- HfSSe (space group P2/m), atomically thin sheet, 1 layer thick: PBE+D3(BJ) average nearest-neighbor distance 2.588 Å, height difference Δz between the highest and lowest atoms 3.256 Å, lattice parameter a 3.673 Å, b 6.349 Å
- NbMoS4 (niobium molybdenum sulfide) (space group Cm), atomically thin sheet, 1 layer thick: PBE+D3(BJ) average nearest-neighbor distance 2.422 Å, height difference Δz between the highest and lowest atoms 3.135 Å, lattice parameter a 3.248 Å, b 5.631 Å
- Pt2STe (space group P21/m), (010) surface, 3.8 Å film: DFT (PBEsol) average nearest-neighbor distance 2.282 Å, distance between the top and bottom atomic planes of the slab 1.788 Å, shortest interatomic distance 2.180 Å
- perovskite calcium manganite(100) slab (space group Pnma), film 10.7 angstroms in thickness: DFT (PBE) (remark: not the ground state) average nearest-neighbor distance 1.933 Å, distance between the top and bottom atomic planes of the slab 10.01 Å, shortest interatomic distance 1.728 Å
- ordered Sr0.25Ca0.75O(11-20) slab (space group R-3m), film 3.4 angstroms in thickness: DFT (PBEsol) average nearest-neighbor distance 2.159 Å, distance between the top and bottom atomic planes of the slab 1.805 Å, shortest interatomic distance 2.140 Å
- nickel monoaluminide(11-20) slab (space group R-3m), film 6.8 angstroms in thickness: DFT (PBEsol) average nearest-neighbor distance 2.431 Å, distance between the top and bottom atomic planes of the slab 5.571 Å, shortest interatomic distance 2.347 Å
- CoNi2Cu2 (space group I4/mmm), (110) surface, 3.5 Å film: DFT (PBEsol) average nearest-neighbor distance 2.375 Å, distance between the top and bottom atomic planes of the slab 1.721 Å, shortest interatomic distance 2.320 Å
- aluminum, (0001)-oriented film, ca. 12 Å thick, outermost aluminum exchanged for nickel: DFT (PBE) average nearest-neighbor distance 2.477 Å, height difference Δz between the highest and lowest atoms 8.077 Å, minimum distance d_min from a substitution site to any atom in the rest of the slab 2.386 Å